First-principles data

DFT (PBEsol) predicts that Mo₂RhNi [I4/mmm, #139] has a resistivity ρ at 300 K of 20 μΩ-cm.